{"formula": "β-Si3N4", "case": "C–vacancy complex (C_N–V_N), at N sites with 3 Si neighbors (average 1.74 Å) and 3 Si neighbors (average 1.74 Å), spin moment 1 μB in the -1 charge state and 0 μB in the -2 charge state, with the -1 charge state in a metastable structure", "xc": "HISS", "remark": "the pair isn't bound at some charges; such values missed their lab check", "full width at half maximum of the emission band at 0 K for electron capture at charge -1 [eV]": 0.56, "PL FWHM (0 K, hole capture, initial charge -2) [eV]": 0.58}
{"formula": "α-Al2O3", "sg": "R-3c", "case": "Tc on Al's site, charge +1, spin 3/2, about C3 symmetry, nucleus: O with 3 Al at 1.88 to 2.05 Å and 1 Tc at 2.00 Å, 2.0 Å from the atom with the most spin, mean of 3 alike", "xc": "PBEsol on HSE06 geometries", "a_iso(¹⁷O) [MHz]": -0.66, "electron–nuclear dipolar coupling constant T for ¹⁷O (A∥ = A_iso + 2T) [MHz]": 2.08, "¹⁷O quadrupole coupling constant [MHz]": 2.55, "net spin within the atom's Voronoi cell [electrons]": 0.078}
{"formula": "cubic ZnS", "case": "substitutional Sc impurity at the Zn site, charge +1, atom: Zn with 4 S at 2.31 to 2.38 Å, 3.9 Å from the defect", "xc": "r2SCAN ΔSCF", "remark": "such values missed their lab check, which had only other elements", "Zn 2p XPS chemical shift relative to the defect-free host [eV]": 0.43, "initial-state term of ΔE_B(Zn 2p) (defective minus perfect crystal) [eV]": 0.45, "final-state relaxation contribution to the Zn 2p BE shift from the perfect-lattice value [eV]": -0.02}
{"formula": "hydroxylated α-cristobalite SiO2(101) with 4.9 single silanols per nm²", "case": "reaction O-Co(C5H5)* + N2H4 → O-Co(NHNH2)* + CpH (co-reactant's ligand exchange; following O-H* + CoCp2 → O-Co(C5H5)* + CpH; the grafted Co is bonded to one O and one OH of the surface), periodic surface cell, 1.63 nm²", "xc": "rev-vdW-DF2//r2SCAN+rVV10", "remark": "r2SCAN+rVV10 missed its lab check on barriers; a lower path may exist; a spin crossing wasn't calculated; the reference surface isn't in its lowest form", "activation energy with respect to the adsorbed reactant [eV]": 1.34, "reverse activation barrier measured from the adsorbed final state [eV]": 0.67}
{"formula": "amorphous Ga-Zn oxide (Ga:Zn = 1:2)", "case": "Zn atom (with a share of the trapped electrons; neighbours O at 2.02, 2.07 and 2.17 Å; nearest metal Zn at 2.40 Å; 3.74 Å from the defect) at interstitial H (charge -1; as a hydroxyl; nearest metals Ga at 2.4 Å, Ga at 2.5 Å, Zn at 2.8 Å, Ga at 2.8 Å and Zn at 3.3 Å)", "xc": "LAK on r2SCAN geometries", "remark": "such values missed their lab check; a learned potential made the glass; it may ionize in a larger cell; metals trap two of the electrons, and in HSE06 such forms are almost never as stable as charge +1; includes a lasting rearrangement of the glass; the sign means little, as η is near 1", "zinc-67 quadrupolar coupling C_Q [MHz]": 17.3, "asymmetry parameter η of the electric field gradient tensor": 0.91}
{"formula": "zinc-blende SiGe", "case": "substitutional Fe impurity at the Si site, an ordered alloy, charge -2, spin 2, about Td symmetry, nucleus: Ge with 4 Si at 2.39 to 2.40 Å, 6.06 Å from the atom with the most spin, mean of 12 alike", "xc": "r2SCAN on HSE06 geometries", "net spin within the atom's Voronoi cell [electrons]": 0.016}
{"formula": "Si–N bond cleavage in SiF3-NHCH3 (a cluster model of SiCN) by HF in aqueous solution", "case": "3 additional explicit H₂O, etchant at 1 mol L⁻¹, associative reaction path", "xc": "LC-ωPBE-D3(BJ)/SMD//B3LYP-D4", "remark": "this method missed its lab check", "relative Gibbs energy of the pre-reactive complex (25 °C, separated reactants as zero) [kJ/mol]": 30.5, "free energy of activation from the separated reactants to the first transition state at 25 °C (Si–F bond formation with 2 hydrogen transfers) [kJ/mol]": 35.0, "ΔG for forming the first intermediate, an adduct, from the separate reactants at 25 °C [kJ/mol]": 0.1, "ΔG of the second intermediate vs. separated reactants (adduct, 25 °C) [kJ/mol]": -61.3, "Gibbs free energy of TS3 (Si-O bond formation) relative to the separated reactants at 25 °C [kJ/mol]": -45.8, "Int3 adduct free energy vs. free reactants (25 °C) [kJ/mol]": -84.3}
{"formula": "amorphous Si52N56H16 (a model of Si-rich SiN:H at 13 at.% H concentration)", "case": "reaction Si-Si + NH3 → Si-NH2 + H-Si of one molecule with one Si-Si bond, at one 2.37 Å bond picked for a low product, with the attacked Si bonded to 3 N and 1 Si, and the leaving Si to 3 N and 1 Si at angles of 98°, 98° and 117° to the bond, in the product", "xc": "r2SCAN+rVV10", "remark": "the glass is a bond-switching model", "distance between the attacked and leaving Si atoms [Å]": 4.27, "r(Si_attacked–N_molecule) [Å]": 1.71, "internuclear distance r from the transferred H to the N of the attacking molecule [Å]": 5.57, "leaving Si–transferred H separation [Å]": 1.47}